Calculated properties

Compound, Space group, Case, Functional, Remark, Isotropic ¹H HFCC a_iso [MHz], Electron–nuclear dipolar coupling A_dip of ¹H (A∥ = A_iso + 2A_dip) [MHz], Spin density integrated over the atom's Voronoi cell [electrons]
monoclinic hafnium(IV) oxide, "P2_1/c, monoclinic", "C–H complex (C_O–H_i), charge 0, spin 1/2, on the O site with 3 Hf at a mean 2.08 Å, about C1 symmetry, nucleus: H with 1 C at 1.10 Å and 1 Hf at 2.24 Å, part of the defect, 1.1 Å from the atom with the most spin", PBEsol on HSE06 geometries, this charge is never the stable one, -29.1, -14.7, 0.060
4H-carborundum, "P6_3mc, hexagonal", "H–O complex (H_i–O_i), 4H polytype, charge 0, spin 1/2, about C1 symmetry, nucleus: H with 1 C at 1.09 Å, part of the defect, 2.24 Å from the atom with the most spin", hybrid DFT (HSE06), this charge is never the stable one, -1.04, 1.59, 0.012